Computed values

Cd₂PbRb₄Sn (Amm2) was studied in GGA-PBEsol, where its ΔEf equals -0.17 eV per atom.